First-principles data

Crystal	Space group	System	Functional	Vacuum work function [eV]
rhombohedral intermetallic Sr2RhGa	No. 160	(11-20)-oriented surface, 8.6 Å film	HSE	2.8